- Ni1 Ti2 [I4/mmm, No. 139]: DFT (LDA) density of states within about 0.2 eV of the Fermi energy 0.746 states/eV per atom, Fermi-surface average of v_F 3.382 10⁵ m/s
- Co1 Lu1 O1 P1 [P4/nmm, No. 129], biaxially strained by +1.5% in the (001) plane: DFT-PBEsol density of states within about 0.2 eV of the Fermi energy 0.300 states/eV per atom, spin polarization near E_F 14.59 %, maximum spin magnetic moment on a single atom 0.470 Bohr magnetons, strain energy per atom 4.724 meV/atom, average in-plane stress (σ_xx + σ_yy)/2 (tensile > 0) 3.736 GPa
- As2 Pt1 Sr1 [P2/m, No. 10]: DFT-HSE06 density of states within about 0.2 eV of the Fermi energy 0.081 states/eV per atom, G_Hill 31.88 GPa, isotropic Young's modulus in the Voigt–Reuss–Hill (VRH) scheme 81.89 GPa, Voigt-Reuss-Hill Poisson ratio ν_VRH 0.284, polycrystalline P-wave velocity 3.733 km/s, polycrystalline transverse sound velocity 2.049 km/s
- In1 Sc2 Zn1 [Pmmm, No. 47]: MS-B86bl density of states within about 0.2 eV of the Fermi energy 0.697 states/eV per atom, Fermi-surface average of v_F 3.139 10⁵ m/s
- B1 Nb1 Se1 [R-3m, No. 166], +1.5% strain applied along the [1-100] axis: HSE06+D3(BJ) density of states within about 0.2 eV of the Fermi energy 0.165 states/eV per atom, strain energy per atom 2.812 meV/atom, σ_uniaxial (tensile > 0) 4.409 GPa
- PdSn2 [Fm-3m]: r2SCAN-L density of states within about 0.2 eV of the Fermi energy 0.402 states/eV per atom, Fermi-surface average of v_F 9.566 10⁵ m/s
- Au1 Ru1 Si2 Sr2 [P-4m2, No. 115]: mBEEF density of states within about 0.2 eV of the Fermi energy 0.339 states/eV per atom
- MgCu2VTe4 [I-42m], on the lattice of MgCu2SnTe4: optB88-vdW density of states within about 0.2 eV of the Fermi energy 0.513 states/eV per atom, spin polarization near E_F 88.52 %, maximum spin magnetic moment on a single atom 1.426 Bohr magnetons
- As2 Ba1 Cu1 [Cmcm, No. 63], biaxially strained by -1% in the (001) plane: DFT-PBEsol density of states within about 0.2 eV of the Fermi energy 0.334 states/eV per atom, strain energy per atom 1.806 meV/atom, average in-plane stress (σ_xx + σ_yy)/2 (tensile > 0) -1.306 GPa
- As2 Ba1 Cu4 [Cmmm, No. 65], biaxially strained by -1.2% in the (100) plane: DFT-r2SCAN density of states within about 0.2 eV of the Fermi energy 0.383 states/eV per atom, average in-plane stress (σ_xx + σ_yy)/2 (tensile > 0) -1.811 GPa
- Nb3C [Cmcm]: HSE12s density of states within about 0.2 eV of the Fermi energy 0.369 states/eV per atom
- CuInSn [P2/m]: DFT-PBEsol density of states within about 0.2 eV of the Fermi energy 0.318 states/eV per atom, direction-averaged Drude plasma frequency 6.904 eV, direction-averaged ρλ 11.49 10⁻¹⁶ Ω m²
- Ta2W5 [R-3m]: DFT (LDA) density of states within about 0.2 eV of the Fermi energy 0.367 states/eV per atom
- Se4 Sn3 Zn1 [Amm2, No. 38], lattice fixed to that of Cd3ZnSe4: r2SCAN+SOC density of states within about 0.2 eV of the Fermi energy 0.200 states/eV per atom
- N1 Pd1 Zr2 [R-3m, No. 166]: HSE12+SOC density of states within about 0.2 eV of the Fermi energy 0.465 states/eV per atom, Fermi-surface average of v_F 4.502 10⁵ m/s
- C2 Ge5 Si1 [R3m, No. 160]: BLYP density of states within about 0.2 eV of the Fermi energy 0.065 states/eV per atom
- Pt1 Te1 [P63/mmc, No. 194]: DFT-r2SCAN density of states within about 0.2 eV of the Fermi energy 0.554 states/eV per atom, Fermi-surface average of v_F 6.442 10⁵ m/s
- N4 Ti4 Zr1 [I4/m, No. 87], biaxially strained by -4.5% in the (001) plane: rev-vdW-DF2 (remark: doubtful: the average over energy may be far from the value at the Fermi level itself, and can even change the other way) density of states within about 0.2 eV of the Fermi energy 0.443 states/eV per atom
- Cd1 Ir2 Sn2 [P-3m1, No. 164], biaxially strained by +2% in the (0001) plane: SCAN density of states within about 0.2 eV of the Fermi energy 0.411 states/eV per atom, strain energy per atom 9.567 meV/atom, average in-plane stress (σ_xx + σ_yy)/2 (tensile > 0) 4.086 GPa
- Al5 Hf1 [Cmmm, No. 65], -1% strain applied along the [001] axis: vdW-DF-cx density of states within about 0.2 eV of the Fermi energy 0.518 states/eV per atom, strain energy per atom 0.652 meV/atom, σ_uniaxial (tensile > 0) -1.389 GPa
- Mo2N [R-3m]: DFT (LDA) density of states within about 0.2 eV of the Fermi energy 0.558 states/eV per atom, Fermi-surface average of v_F 4.229 10⁵ m/s
- Pt1 Rh1 Ru1 V1 [Pmmm, No. 47]: DFT-HSE06 density of states within about 0.2 eV of the Fermi energy 0.326 states/eV per atom, Fermi-surface average of v_F 7.471 10⁵ m/s
- HfZrSnC [P63mc]: DFT-HSE06 density of states within about 0.2 eV of the Fermi energy 0.297 states/eV per atom
- Ge1 Nb3 Ta2 [R-3m, No. 166]: DFT-HSE06 density of states within about 0.2 eV of the Fermi energy 0.728 states/eV per atom